First-principles data

## gaseous BH2CH2CHCH2
ωB97X-D3(BJ) results
permanent electric dipole moment (μ): 1.34 D